Calculated properties

formula	symmetry	case	functional	remark	result
Ta2MoN3	P-6m2	arsenic on the nitrogen site (next to 6 Ta), 1 out of 12	HISS	-	density of states within about 0.4 eV of the Fermi level 0.215 states/eV per atom
LaIr2Zn2B	P4/mmm	yttrium on the lanthanum site, 1 out of 4	HSE	-	density of states within about 0.4 eV of the Fermi level 0.229 states/eV per atom
VW3Se8	Pmm2	neutral tungsten vacancy defect (site 1 of 3), calculated in a cell of 24 atoms	r²SCAN+D3(BJ)	-	density of states within about 0.4 eV of the Fermi level 0.313 states/eV per atom
PdNi5Se8	I-4m2	neutral selenium on the nickel site (6-fold site), calculated in a cell of 28 atoms	r²SCAN	-	density of states within about 0.4 eV of the Fermi level 0.585 states/eV per atom
HfAuZn4	P6/mmm	-	HSE	-	density of states within about 0.4 eV of the Fermi level 0.303 states/eV per atom
RbAgInCl6	C2	neutral silver self-interstitial, calculated in a cell of 27 atoms	HISS	doubtful: the average over energy may be far from the value at the Fermi level itself, and can even change the other way	density of states within about 0.4 eV of the Fermi level 0.359 states/eV per atom
Ti4Cu3Al	P4mm	neutral Ti vacancy (site 3 of 4), 32-atom cell	r²SCAN+D3(BJ)-ATM	-	density of states within about 0.4 eV of the Fermi level 0.607 states/eV per atom
Ag4Au4Al	Cm	-	r²SCAN	-	density of states within about 0.4 eV of the Fermi level 0.276 states/eV per atom; energy of mixing from Ag8Al and Au8Al in the I4/mmm structure -59.90 meV/atom
Ca3PtPd2Ni6	C2/m	-	HSE	-	density of states within about 0.4 eV of the Fermi level 0.304 states/eV per atom; spin polarisation near the Fermi level -28.44 %; largest spin moment on one atom 0.702 μB
Zr5Zn2Sn	Fmmm	neutral zirconium vacancy defect (11-fold site), calculated in a cell of 32 atoms	HSE	-	density of states within about 0.4 eV of the Fermi level 0.940 states/eV per atom
hexagonal ZrO	P-62m	Sc substituting for Zr (6-fold site), 11.1% Sc	GGA-PBEsol	-	density of states within about 0.4 eV of the Fermi level 0.164 states/eV per atom
4H-barium ruthenate	P6_3/mmc	-	BEEF-vdW	-	density of states within about 0.4 eV of the Fermi level 0.625 states/eV per atom
hP12-tungsten diboride	-	gallium on the boron site (site 1 of 3), 3.12% Ga-doped	rev-vdW-DF2	-	density of states within about 0.4 eV of the Fermi level 0.281 states/eV per atom
CsCl-type cobalt monosilicide	Pm-3m	titanium on the cobalt site, 25% Ti-doped	AM05	-	density of states within about 0.4 eV of the Fermi level 0.743 states/eV per atom; spin polarisation near the Fermi level -10.61 %; net spin moment of the cell 0.834 μB; largest spin moment on one atom 0.298 μB
Cu4O3	I41/amd	Br substituting for O (site 1 of 2), 1 in 12	r²SCAN	-	density of states within about 0.4 eV of the Fermi level 0.407 states/eV per atom; spin polarisation near the Fermi level 2.74 %; net spin moment of the cell 5.46 μB; largest spin moment on one atom 0.586 μB
L12 Ni3Ge	Pm-3m	gold on the nickel site, 16.7% Au-doped	r²SCAN	-	density of states within about 0.4 eV of the Fermi level 0.560 states/eV per atom
TiTaSnTe6	P1	-	rev-vdW-DF2	-	density of states within about 0.4 eV of the Fermi level 0.496 states/eV per atom
CoPt3Ni4	Cm	aluminum on the platinum site (site 3 of 3), 1 out of 12	GGA-PBEsol	-	density of states within about 0.4 eV of the Fermi level 1.313 states/eV per atom; spin polarisation near the Fermi level -48.36 %; net spin moment of the cell 20.62 μB; largest spin moment on one atom 1.869 μB
NiSnSb	Pmn2_1	palladium on the nickel site, 1 out of 8	AM05	-	density of states within about 0.4 eV of the Fermi level 0.384 states/eV per atom
Sr2AgCu3As4	C222	Au substituting for Cu (4-fold site), 1 in 9	r²SCAN	-	density of states within about 0.4 eV of the Fermi level 0.335 states/eV per atom
BaPd6Sb4	P-6m2	Sn substituting for Sb (9-fold site), 1 in 12	r²SCAN+rVV10	-	density of states within about 0.4 eV of the Fermi level 0.458 states/eV per atom
NiSn4	P4/nbm	aluminum on the tin site, 3.12% Al-doped	HSE	doubtful	density of states within about 0.4 eV of the Fermi level 0.357 states/eV per atom
TaIr3Al2	P4/mmm	-	HSE	-	density of states within about 0.4 eV of the Fermi level 0.254 states/eV per atom
HfVSi	Fmmm	-	r²SCAN	-	density of states within about 0.4 eV of the Fermi level 0.531 states/eV per atom